First-principles data

formula, functional, remark, result
Co_Te in free-standing monolayer 2H-MoTe2, HSE06 hybrid DFT, a hybrid suits the metal reservoir poorly; not checked against measurements, formation energy when neutral (from hcp Co and solid Te) 2.70 eV
S_Se in free-standing monolayer 2H-MoSe2, r²SCAN+rVV10, not checked against measurements, formation energy when neutral (from α-S and solid Se) -0.36 eV
substitutional Hf on the W site next to Se vacancy in freestanding 2H-WSe2 monolayer, HSE06 hybrid DFT, "a lower bound, as the guest's own compounds aren't counted; not checked against measurements", "E_f(q = 0), W-rich, μ_Hf = μ(hcp Hf) 0.98 eV; E_f(q = 0), Se-rich, μ_Hf = μ(hcp Hf) 0.01 eV"
Ti on Mo's site in free-standing monolayer 2H-MoS2, HSE06 hybrid DFT, not checked against measurements, "E_f(q = 0), μ_Ti = μ(hcp Ti), μ_Mo = μ(bcc Mo) -0.01 eV"
Cl on S's site in free-standing monolayer WS2 (2H) under 2% biaxial tension, HSE06 hybrid DFT, depends on the cell's size; not checked against measurements, E_form (neutral) relative to the isolated Cl2 molecule and α-S 1.74 eV
free-standing hexagonal BN monolayer with one B atom replaced by Al, r²SCAN+rVV10, depends on the cell's size; not checked against measurements, formation energy when neutral (from fcc Al and α-B) 2.61 eV
Sn substituting for Se in free-standing monolayer InSe, r²SCAN+rVV10, "a lower bound, as the guest's own compounds aren't counted; not checked against measurements", "formation energy of the neutral defect (In-rich, Sn from α-Sn) 1.67 eV; formation energy of the neutral defect (Se-rich, Sn from α-Sn) 2.87 eV"
I_S in free-standing monolayer 1T-SnS2, r²SCAN+rVV10, "a lower bound, as the guest's own compounds aren't counted; not checked against measurements", "formation energy of the neutral defect (Sn-rich, I from solid I) 0.24 eV; formation energy of the neutral defect (S-rich, I from solid I) 0.93 eV"
In substituting for Ga in free-standing monolayer GaSe, r²SCAN+rVV10, not checked against measurements, neutral formation energy referenced to solid In and solid Ga 0.18 eV
substitutional OH on the Se site in freestanding single-layer 1T-SnSe2, r²SCAN+rVV10, depends on the cell's size; not checked against measurements, "formation energy when neutral (from O2 gas, H2 gas and solid Se) -1.96 eV"
Ta on Zr's site beside an adatom of H in free-standing monolayer 1T-ZrS2, r²SCAN+rVV10, not checked against measurements, "formation energy when neutral (from bcc Ta, H2 gas and hcp Zr) 2.91 eV"
C substituting for O in free-standing monolayer SnO, rev-vdW-DF2, not checked against measurements, formation energy when neutral (from graphite and O2 gas) 6.84 eV